First-principles data

TiCaSrO4 in I4mm, #107, -2% (001) biaxial strain
functional: PBE
ε⊥ (normal to the (001) plane): 1.459 %

NbCrF6 in I4/mmm, #139, +1.5% (001) biaxial strain
functional: r2SCAN
ε⊥ (normal to the (001) plane): -0.604 %

AlGaP2 in P-4m2, #115, +1.5% (001) biaxial strain
functional: PBE
ε⊥ (normal to the (001) plane): -1.369 %

FeSrNO2 in P4/mmm, #123, +2% (001) biaxial strain
functional: PBE
ε⊥ (normal to the (001) plane): -0.962 %

TaMoCuAl5 in P4/mmm, -3% biaxial strain in the (001) plane
functional: r2SCAN
ε⊥ (normal to the (001) plane): 1.375 %

La2Na2Si3O10 in I4/mmm, #139, -0.8% (001) biaxial strain
functional: r2SCAN
ε⊥ (normal to the (001) plane): 0.691 %

CrTiSr2O6 in P4/mmm, #123, -0.75% (001) biaxial strain
functional: PBE
ε⊥ (normal to the (001) plane): 0.557 %

PbScY in I4/mmm, #139, -2.25% (001) biaxial strain
functional: PBE
ε⊥ (normal to the (001) plane): 1.068 %

LAO in I4/mcm, #140, +1% (001) biaxial strain
functional: PBE
ε⊥ (normal to the (001) plane): -0.754 %

iron in I4/mmm, #139, -0.5% (001) biaxial strain
functional: PBE
ε⊥ (normal to the (001) plane): 0.387 %

rutile stannic oxide in P4_2/mnm, #136, +2% (001) biaxial strain
functional: PBE
ε⊥ (normal to the (001) plane): -1.247 %

MoWO6 in P4cc, #103, -0.75% (001) biaxial strain
functional: r2SCAN
ε⊥ (normal to the (001) plane): 0.358 %

Hf2Cu2RbCsN4 in I-42m, #121, +0.5% (001) biaxial strain
functional: PBE
ε⊥ (normal to the (001) plane): -0.217 %

Ni6CoMn in P4/mmm, #123, +0.8% (001) biaxial strain
functional: PBEsol
ε⊥ (normal to the (001) plane): -0.905 %

V4TiSi3 in I4/mcm, #140, +2.4% (001) biaxial strain
functional: r2SCAN
ε⊥ (normal to the (001) plane): -1.356 %

K2Zn6O7 in P42/mnm, -1.6% biaxial strain in the (001) plane
functional: r2SCAN
ε⊥ (normal to the (001) plane): 1.709 %

Ruddlesden-Popper barium orthostannate, -1.5% (001) biaxial strain
functional: PBEsol
ε⊥ (normal to the (001) plane): 1.062 %

AlSiGeTaO8 in I-4m2, +1% biaxial strain in the (001) plane
functional: r2SCAN
ε⊥ (normal to the (001) plane): -0.699 %

Rb2ClBr in P4/mmm, +1.5% biaxial strain in the (001) plane
functional: PBE
ε⊥ (normal to the (001) plane): -0.353 %

Zr2LaNaO6 in I-42m, #121, -2% (001) biaxial strain
functional: PBE
ε⊥ (normal to the (001) plane): 1.332 %

CoNi4Si10 in I4/mmm, -0.5% biaxial strain in the (001) plane
functional: PBE
ε⊥ (normal to the (001) plane): 0.775 %

Pt4Ru in I4/mmm, #139, -0.75% (001) biaxial strain
functional: PBE
ε⊥ (normal to the (001) plane): 0.853 %

Mg2CaLi in P4/mmm, #123, +2.4% (001) biaxial strain
functional: PBE
ε⊥ (normal to the (001) plane): -1.655 %

defect chalcopyrite CdAl2Te4 in I-4, +1.5% biaxial strain in the (001) plane
functional: LDA
ε⊥ (normal to the (001) plane): -1.724 %